Calculated properties

La4Se3S (Pm-3m), I substituting for S, 1 in 4
functional: PBE
lattice constant a: 6.092 Å
mean distance from the doped site to its 6 nearest neighbours: 3.273 Å
change in volume per atom: 1.836 %

Al₃PSb₂ (Imm2)
functional: PBEsol
lattice constant a: 4.194 Å
lattice constant b: 12.58 Å
lattice constant c: 5.916 Å
density: 3.783 g/cm³
mean distance to the nearest neighbour: 2.475 Å
shortest distance between two atoms: 2.375 Å

titanium trialuminide (C2/m), titanium-site manganese, 1 out of 6
functional: PBEsol
lattice constant a: 9.434 Å
lattice constant b: 2.842 Å
lattice constant c: 9.579 Å
mean distance from the doped site to its 12 nearest neighbours: 2.767 Å
change in volume per atom: -1.736 %

niobium molybdenum selenide (NbMo₃Se₈) (Pmm2)
functional: r2SCAN+D3(BJ)
lattice constant a: 3.345 Å
lattice constant b: 12.86 Å
lattice constant c: 5.794 Å
density: 6.748 g/cm³
mean distance to the nearest neighbour: 2.537 Å
mean distance from Mo to its 6 nearest neighbours: 2.535 Å

intermetallic AgAl₅ (C2/m), aluminum-site gallium (next to 2 Ag and 10 Al), 1 out of 30
functional: r2SCAN
lattice constant a: 14.73 Å
lattice constant b: 2.896 Å
lattice constant c: 4.792 Å
mean distance from the doped site to its 12 nearest neighbours: 2.848 Å
change in volume per atom: 0.119 %

Mg2Zn3O5 (R3m), Al substituting for Zn (site 2 of 3), 1 in 9
functional: PBE
lattice constant a: 3.269 Å
lattice constant c: 39.85 Å
mean distance from the doped site to its 4 nearest neighbours: 1.818 Å
change in volume per atom: -0.158 %

Al₃B₂P₂As₃ (R3m)
functional: PBE
lattice constant a: 3.726 Å
lattice constant c: 46.57 Å

scandium bismuth oxide (ScBiO₃) (R3c), scandium-site iron, 1 out of 6
functional: PBE
lattice constant a: 5.759 Å
lattice constant c: 14.55 Å
mean distance from the doped site to its 6 nearest neighbours: 2.098 Å
change in volume per atom: -1.293 %

SnF2 (P41212), Ge substituting for Sn, 1 in 8
functional: PBE
lattice constant a: 5.232 Å
lattice constant c: 8.431 Å
mean distance from the doped site to its 4 nearest neighbours: 2.084 Å
change in volume per atom: -0.896 %

intermetallic Na₃AgIn₂ (Fd-3m), silver-site magnesium, 1 out of 4
functional: r2SCAN
lattice constant a: 13.74 Å
mean distance from the doped site to its 6 nearest neighbours: 3.014 Å
change in volume per atom: 2.261 %

silver(I,III) oxide (P4₂/mmc)
functional: PBEsol
lattice constant a: 3.227 Å
lattice constant c: 5.477 Å

magnesium cadmium zinc oxide (MgCdZn₂O₄) (Amm2), cadmium-site silver, doped with 12.5% silver
functional: PBE
lattice constant a: 3.334 Å
lattice constant b: 7.979 Å
lattice constant c: 8.370 Å
mean distance from the doped site to its 4 nearest neighbours: 2.235 Å
change in volume per atom: -0.207 %

intermetallic AuIn₂, film, in (111) orientation,, with a thickness of about 11 Å
functional: PBEsol
lattice constant a: 4.622 Å
mean distance to the nearest neighbour: 2.825 Å
height between the outermost atoms: 9.389 Å

platinum ditelluride (C2/m)
functional: PBE
lattice constant a: 7.075 Å
lattice constant b: 4.089 Å
lattice constant c: 5.363 Å
density: 9.638 g/cm³
mean distance to the nearest neighbour: 2.724 Å
mean distance from Pt to its 6 nearest neighbours: 2.725 Å
observed: PtTe2 (moncheite, P-3m1): density = 10.16 g/cm³

tantalum niobium oxide (TaNbO₅) (P1)
functional: r2SCAN
lattice constant a: 7.020 Å
lattice constant b: 7.148 Å
lattice constant c: 7.233 Å

In₄PAs₂Sb (Cmmm)
functional: r2SCAN
lattice constant a: 8.223 Å
lattice constant b: 11.51 Å
lattice constant c: 4.001 Å
density: 6.679 g/cm³
mean distance to the nearest neighbour: 2.811 Å
mean distance from In to its 6 nearest neighbours: 2.874 Å